{"compound": "BaNi4O8", "space_group": "R-3m", "method": "r2SCAN+U", "bulk modulus B_0 [GPa]": 98}
{"compound": "Sr2Zn3O5", "space_group": "Amm2", "method": "r²SCAN", "modulus of rigidity (G) [GPa]": 24, "modulus of elasticity [GPa]": 67}
{"compound": "monoclinic Zr6Sb2N", "space_group": "No. 12", "method": "r²SCAN", "magnetization M [μB/atom]": 0.00}
{"compound": "hexagonal Pt3Zr7", "space_group": "No. 186", "method": "r²SCAN", "magnetization M [μB/atom]": 0.00}
{"compound": "orthorhombic NiTaSi", "space_group": "No. 62", "method": "r²SCAN", "magnetization M [μB/atom]": 0.00}
{"compound": "hexagonal CrVB4", "space_group": "No. 191", "system": "(20-23) surface plane", "method": "r²SCAN", "specific surface energy [J m-2]": 2.62}
{"compound": "hexagonal WN2", "space_group": "No. 181", "system": "(10-10) surface plane", "method": "r²SCAN", "remark": "may be polar", "specific surface energy [J m-2]": 1.94}
{"compound": "rhombohedral Al15FeSb12As4", "space_group": "No. 160", "method": "r2SCAN+rVV10", "magnetization M [μB/atom]": 0.09}
{"compound": "monoclinic CrIn5Lu6O18", "space_group": "No. 8", "method": "r2SCANh", "remark": "the magnetic order is undecided", "magnetization M [μB/atom]": 0.10}
{"compound": "monoclinic Nb7RhLi24O32", "space_group": "No. 8", "method": "r²SCAN", "formation energy from the elements [eV per atom]": -2.49}
{"compound": "Ta2NiP", "space_group": "P21/m", "system": "(012) surface, no spin", "method": "r²SCAN", "electron work function [eV]": 4.35}
{"compound": "CuCdGaS3", "space_group": "I-42d", "method": "DD-RSH-CAM with spin-orbit coupling", "calculated VBM–CBM gap [eV]": 2.51}